Computed values

Cu at the Co position (CuCo) (next to 8 Co, 2 Ta and 2 Ti) in Pt$_{2}$Co$_{7}$TaTi$_{2}$ in P2/m (1 of 14 replaced) was studied in r2SCAN, where its electronic density of states near the Fermi level (within about 0.4 eV) equals 0.552 states/eV per atom, its spin polarization near the Fermi level equals -79.16 %, its net μ$_{spin}$ per cell equals 9.122 Bohr magnetons and its largest single-site spin moment (m$_{max}$) equals 1.353 Bohr magnetons. A neutral Cu-on-Zn antisite (CuZn) in Zn$_{2}$CuTi$_{3}$ in P4/mmm (24 atoms/cell) was studied in optPBE-vdW, where its electronic density of states near the Fermi level (within about 0.4 eV) equals 1.206 states/eV per atom. Ta substituting for Hf in CrHfAs2 in P-3m1 (1 in 8) was studied in r2SCAN, where its electronic density of states near the Fermi level (within about 0.4 eV) equals 0.406 states/eV per atom, its net μ$_{spin}$ per cell equals 0.012 Bohr magnetons and its largest single-site spin moment (m$_{max}$) equals 3.169 Bohr magnetons. A neutral Mg-on-Zn antisite (MgZn) in ZnRh$_{2}$Mg$_{2}$ in P4/mbm (40 atoms/cell) was studied in HSE06, where its electronic density of states near the Fermi level (within about 0.4 eV) equals 0.316 states/eV per atom. A neutral Sb vacancy in Ti2TaSb in P42/mmc (32-atom cell) was studied in r2SCAN, where its electronic density of states near the Fermi level (within about 0.4 eV) equals 1.281 states/eV per atom. Within r2SCAN, Ge substituting for Ga in MnRuCoGa in F-43m (1 in 8) (remark: doubtful) is found to have an electronic density of states near the Fermi level (within about 0.4 eV) of 0.585 states/eV per atom, a spin polarization near the Fermi level of 65.72 %, a net μ$_{spin}$ per cell of 26.02 Bohr magnetons and a largest single-site spin moment (m$_{max}$) of 3.447 Bohr magnetons. Within PBEsol, Ni$_{2}$PtCo$_{3}$Fe$_{2}$ in Cmmm is found to have an electronic density of states near the Fermi level (within about 0.4 eV) of 0.924 states/eV per atom, a spin polarization near the Fermi level of -38.73 %, a Hill-averaged shear modulus G$_{H}$ of 109.9 GPa, a Hill Young's modulus E$_{H}$ of 285.1 GPa, a largest single-site spin moment (m$_{max}$) of 2.743 Bohr magnetons and a Voigt-Reuss-Hill Poisson ratio ν$_{VRH}$ of 0.297. Pb at the Cr position (PbCr) (site 2 of 2) in Cr$_{4}$GeSe$_{8}$ in R$\bar{3}$m (1 of 8 replaced) was studied in r2SCAN, where its electronic density of states near the Fermi level (within about 0.4 eV) equals 0.459 states/eV per atom, its spin polarization near the Fermi level equals 49.81 %, its net μ$_{spin}$ per cell equals 18.22 Bohr magnetons and its largest single-site spin moment (m$_{max}$) equals 3.158 Bohr magnetons. Within r2SCAN, a neutral La-on-Co antisite (LaCo) in CoLaSb$_{2}$ in P4/nmm (32 atoms/cell) is found to have an electronic density of states near the Fermi level (within about 0.4 eV) of 0.529 states/eV per atom, a spin polarization near the Fermi level of -23.43 % and a largest single-site spin moment (m$_{max}$) of 1.556 Bohr magnetons. Within r²SCAN+D4, a neutral Si-on-P antisite (SiP) in Cu$_{4}$Ca$_{2}$Si$_{3}$P in P4mm (40 atoms/cell) is found to have an electronic density of states near the Fermi level (within about 0.4 eV) of 0.262 states/eV per atom. Sb substituting for Ti (site 2 of 4) in HfTi4S4Se6 in P3m1 (6.25% Sb) was studied in rVV10, where its electronic density of states near the Fermi level (within about 0.4 eV) equals 0.377 states/eV per atom. Within r2SCAN, Pb substituting for Cu in T′-La2CuO4 in I4/mmm (1 in 5) is found to have an electronic density of states near the Fermi level (within about 0.4 eV) of 0.103 states/eV per atom. Within r2SCAN, a neutral Ti vacancy defect (VTi) (next to 4 Sb and 8 Ti) in In$_{2}$Ti$_{5}$Sb in I4/mmm (32 atoms/cell) is found to have an electronic density of states near the Fermi level (within about 0.4 eV) of 0.915 states/eV per atom. Zn substituting for Ag (13-fold site) in Ag2Sn in P-62m (1 in 18) was studied in PBEsol, where its electronic density of states near the Fermi level (within about 0.4 eV) equals 0.317 states/eV per atom. A neutral Ta vacancy defect (Va$_{Ta}$) (site 4 of 5) in VTa$_{5}$CN$_{5}$ in P3m1 (48 atoms/cell) was studied in r2SCAN, where its electronic density of states near the Fermi level (within about 0.4 eV) equals 0.243 states/eV per atom. Within SG4, RuPtRh4Co2Al8 in P2/m is found to have an electronic density of states near the Fermi level (within about 0.4 eV) of 0.382 states/eV per atom. Te at the S position (TeS) (next to 2 Mo and 1 Ta) in MoNbTa$_{2}$S$_{8}$ in Pmm2 (1 of 16 replaced) was studied in HSE06+D3(BJ), where its electronic density of states near the Fermi level (within about 0.4 eV) equals 0.378 states/eV per atom. P at the C position (PC) in SnMn$_{3}$C in Pm$\bar{3}$m (1 of 8 replaced) was studied in r2SCAN, where its electronic density of states near the Fermi level (within about 0.4 eV) equals 0.564 states/eV per atom, its spin polarization near the Fermi level equals -39.62 % and its largest single-site spin moment (m$_{max}$) equals 3.550 Bohr magnetons. Neutral Cu at an interstitial site (Cu$_{i}$) in FeCa$_{6}$N$_{5}$ in P6$_{3}$/mcm (24 atoms/cell) was studied in mBEEF, where its electronic density of states near the Fermi level (within about 0.4 eV) equals 0.184 states/eV per atom, its spin polarization near the Fermi level equals 87.71 %, its net μ$_{spin}$ per cell equals 5 Bohr magnetons and its largest single-site spin moment (m$_{max}$) equals 2.041 Bohr magnetons. Within vdW-DF-C09, a neutral Zr-on-Au antisite in Zr4AuGa in P4/mcc (24-atom cell) is found to have an electronic density of states near the Fermi level (within about 0.4 eV) of 1.179 states/eV per atom. Within HSE06, Pt substituting for Pd (site 1 of 4) in LaHf2Pd9 in P4/mmm (1 in 18) is found to have an electronic density of states near the Fermi level (within about 0.4 eV) of 0.107 states/eV per atom. Ti$_{14}$LaSe$_{12}$ in Cm was studied in PBEsol, where its electronic density of states near the Fermi level (within about 0.4 eV) equals 0.800 states/eV per atom. Pd$_{2}$P in Cmc2$_{1}$ was studied in vdW-DF, where its electronic density of states near the Fermi level (within about 0.4 eV) equals 0.341 states/eV per atom. A neutral Zn vacancy defect (VZn) (next to 2 Ni and 7 Zn) in Zn$_{6}$Ni in Cmcm (28 atoms/cell) was studied in r2SCAN, where its electronic density of states near the Fermi level (within about 0.4 eV) equals 0.300 states/eV per atom. The (010) surface of Lu2Pt in Pnma (9.2 Å film) was studied in r2SCAN, where its electronic density of states near the Fermi level (within about 0.4 eV) equals 0.835 states/eV per atom. Zr at the Ti position (ZrTi) (next to 9 Pd and 5 Ti) in Pd$_{5}$Ti$_{3}$ in P4/mmm (1 of 12 replaced) was studied in HSE06, where its electronic density of states near the Fermi level (within about 0.4 eV) equals 0.462 states/eV per atom. AlPd$_{3}$ in I4/mcm was studied in rev-vdW-DF2, where its electronic density of states near the Fermi level (within about 0.4 eV) equals 0.575 states/eV per atom. Within r2SCAN, a neutral Pd-on-Ti antisite (PdTi) in PdTiMg in P4/nmm (54 atoms/cell) is found to have an electronic density of states near the Fermi level (within about 0.4 eV) of 0.542 states/eV per atom. Within PBEsol+D3(BJ), Sb at the Ge position (SbGe) in GeSi$_{7}$ in R$\bar{3}$m (+0.8% (0001) biaxial strain ({111} of the parent cubic lattice), 1 out of 4 replaced) is found to have an electronic density of states near the Fermi level (within about 0.4 eV) of 0.451 states/eV per atom. Pb at the Nb position (Pb$_{Nb}$) (site 2 of 2) in VNb$_{3}$Ta$_{2}$N$_{6}$ in P$\bar{6}$m2 (1 of 12 replaced) was studied in r2SCAN, where its electronic density of states near the Fermi level (within about 0.4 eV) equals 0.281 states/eV per atom. Within r2SCAN, RuMnTiHf in F$\bar{4}$3m (remark: doubtful) is found to have an electronic density of states near the Fermi level (within about 0.4 eV) of 0.724 states/eV per atom, a spin polarization near the Fermi level of -67.65 %, a largest single-site spin moment (m$_{max}$) of 1.687 Bohr magnetons and an orbital magnetic moment μ$_{L}$ of the most magnetic species of 0.018 Bohr magnetons. CaNi3Cu2 in P6/mmm was studied in r2SCAN, where its electronic density of states near the Fermi level (within about 0.4 eV) equals 0.905 states/eV per atom.